Task: estimate the r²SCAN+rVV10 result for the reaction NH2* + Hthd → thd* + NH3 (Hthd = 2,2,6,6-tetramethyl-3,5-heptanedione (enol)) on amorphous Si3N4 with 4.3 NH2 and 4.3 NH per nm² (2.33 nm² cell) (remark: not checked against measurements; its edge-sharing tetrahedra may be unusually reactive; one patch of a glass that a learned potential made; the slab has a lower form).
Answer: overall reaction energy, separated reactants to separated products -0.44 eV

Task: estimate the harmonic transition-state theory on rev-vdW-DF2 result for the decomposition of the PO adsorbate to O and P adatoms on iridium (111) (remark: this method missed its lab check on barriers).
Answer: log10 of the rate constant of the forward reaction in s⁻¹ at 200 °C -2.6, log10 of the rate constant of the forward reaction in s⁻¹ at 300 °C 0.1, log10 of the rate constant of the forward reaction in s⁻¹ at 400 °C 2.0 and common logarithm of the rate constant of the back reaction in s⁻¹ per site, at 300 °C and unit coverages 3.0

Task: estimate the ωB97M-V//r²SCAN+rVV10 with a CCSD(T) cluster correction result for the reaction O-H* + SiH2(NHtBu)2 → O-SiH2(NHtBu)* + tBuNH2 (first ligand exchange) on non-crystalline SiO2 with 4.1 surface OH per nm² (periodic surface cell, 1.45 nm²) (remark: not checked against measurements; one patch of a glass that a learned potential made).
Answer: adsorption energy of the reactant before it reacts (negative values mean binding) -1.27 eV, reaction energy ΔE, separated reactants → separated products -0.93 eV, ΔE_rxn from the separated reactants to the adsorbed products, prior to desorption -1.51 eV and product desorption energy 0.58 eV

Task: estimate the HSE06 on r²SCAN+rVV10 geometries result for polar orthorhombic (Pca21) HfO2 with Co on 3.12% of the cation sites and compensating vacancies on 1.56% of the O sites (stress-free, one quasi-random Hf31CoO63 cell, lowest unconstrained path found for polarization reversal in 32 formula units).
Answer: computed bandgap (at the transition state) 4.34 eV

Q: What does HSE06 hybrid DFT give for an As dangling bond (backed by one Al, one Ga and one In) near the interface of Al2O3 on As-terminated In0.5Ga0.5As(001) (in the In0.5Ga0.5As layer, 0.8 Å from its lower arsenic-terminated (001) boundary with Al2O3 (interface 2)) (remark: one site in one model; one charge is only metastable; the defect moves or rebonds away from this site; the carrier is trapped on other atoms nearby; this method failed its lab check on Si and SiC)?
A: The Et − Ev (+1/0), In0.5Ga0.5As is 0.60 eV, the EC − Et (+1/0, In0.5Ga0.5As) is -0.08 eV, the ε(+1/0) − E_VBM, a-Al2O3 is 4.18 eV and the trap level (+1/0) below EC of a-Al2O3 is 1.26 eV.

Task: estimate the rev-vdW-DF2 result for adsorbed BH on Mo(110).
Answer: shortest interfacial B–Mo bond, adsorbate B to surface Mo 2.10 Å, shortest interfacial H–Mo bond, adsorbate H to surface Mo 2.08 Å and B-H bond length of the adsorbed species 1.26 Å

Q: What does scalar-relativistic r²SCAN give for an isolated system of one neutral aluminum atom and one neutral cobalt atom (lowest-energy state found, ratio of the interatomic potential to the unscreened nuclear repulsion) (remark: not checked against measurements)?
A: The Coulomb screening factor for atoms 0.45 Å apart is 0.0846, the Coulomb screening factor for atoms 0.5 Å apart is 0.0692, the Coulomb screening factor for atoms 0.6 Å apart is 0.0479 and the Coulomb screening factor for atoms 0.7 Å apart is 0.0340.

Q: What does rev-vdW-DF2 give for the reaction cyclo[C(CH2CH3)CH2CH2CHCH]* → EtCpH* + H* on Al/Ir-terminated IrAl(110) (EtCpH: 1-ethylcyclopentadiene) (remark: the barrier may be too low, as DFT didn't follow the whole path)?
A: The carbon-hydrogen distance in the activated complex (bond being broken) is 1.54 Å, the magnitude of the TS imaginary frequency with the slab atoms held fixed is 497 1/cm, the net Bader charge on the adsorbate in the activated complex is -0.42 e and the ZPE correction to Ea,fwd is -0.13 eV.

Task: estimate the r2SCAN meta-GGA result for wurtzite AlN with 12.5% Zn and 12.5% Hf on the cation sublattice (stress-free, Al36Zn6Hf6N48 SQS supercell, one configuration) (remark: the same calculation in r2SCAN+rVV10 missed its lab check).
Answer: electromechanical coupling coefficient k_t² 12.2 %

Task: estimate the r²SCAN+rVV10 result for InEt3 adsorbed on hydroxylated α-Al2O3(0001), with 15.3 bridging OH per nm² (molecular adsorption, coverage 0.73 nm⁻²).
Answer: deformation energy of the surface 0.16 eV, adsorbate preparation energy 0.34 eV, interaction energy (E_int) of the distorted fragments, adsorbate and surface -1.92 eV and nonlocal dispersion component of E_ads -0.60 eV

Task: estimate the ωB97M-V//ωB97X-D3(BJ) result for the gas-phase ion-pair formation e⁻ + CF3SO3H → CF2SO2OH⁺ + F⁻ + e⁻ (parent molecule: trifluoromethanesulfonic acid) (remark: not checked against measurements).
Answer: thermodynamic energy threshold E_thr at 0 K 10.83 eV

Q: What does DFT (PBEsol) give for Mo:ZrO2, tetragonal P42/nmc, 12.5% cation-site substitution with 6.25% cation-site vacancies as charge compensation (stress-free, Zr26Mo4O64 SQS supercell, one configuration) (remark: the same calculation in r2SCAN+rVV10 missed its lab check; the tetragonal cell is distorted, and is tetragonal only on average)?
A: The mean static k value at fixed strain is 34.7, the minimum principal value of the static relative permittivity tensor at fixed strain is 29.0, the intermediate principal value of the clamped static dielectric tensor is 35.8 and the highest principal static relative permittivity at constant strain is 39.4.

Q: What does r2SCAN meta-GGA give for an O atom (bonded to 1 In and 2 Ga; 2.44 Å from the defect) at interstitial H (charge +1; as a hydroxyl; nearest metals Zn at 2.4 Å, Ga at 2.4 Å, In at 2.4 Å, Ga at 2.8 Å and In at 2.8 Å) in In-Ga-Zn oxide (amorphous, 1:2:1 metal atomic ratio) (remark: such values missed their lab check; a learned potential made the glass)?
A: The electric quadrupole coupling constant C_Q of the O-17 nucleus is 6.18 MHz and the quadrupolar asymmetry is 0.35.

Task: estimate the RPBE ΔSCF on r²SCAN+rVV10 geometries result for a surface N atom (bonded to 6 Ti; 2.2 Å below the surface's top heavy atom; one of 12 alike) of TiN(111), with a full layer of O in the places of the next N (remark: its lab check passed, but had no case like this; an idealized termination).
Answer: nitrogen 1s electron binding energy below the Fermi level after calibration against a single experimental peak 397.14 eV and ΔBE(N 1s) vs. the substrate peak -0.08 eV

Q: What does rev-vdW-DF2 give for the elementary step SiN(C(CH3)(NCH3))(CH3)* → Si* + Me-amd* over Cu(111) (Me-amd: N,N'-dimethylacetamidinate) (remark: not checked against measurements)?
A: The reaction energy at infinite separation of the adsorbed species is 0.51 eV.

Q: What does optB88-vdW//rev-vdW-DF2 give for the surface dissociation step C2H4* + * → CH2CH* + H* on Al/Ni-terminated NiAl(110) (remark: the same calculation in rev-vdW-DF2 missed its lab check)?
A: The forward activation barrier from the adsorbed reactant is 1.01 eV and the apparent activation barrier, referenced to the gas-phase reactant is 0.57 eV.